DFT results

GGA-PBE gives MgZn3O4 in P3m1 (+1% biaxial strain in the (0001) plane, other dimensions held) a lowest optical phonon at the zone centre (negative if imaginary) of 72.64 cm⁻¹.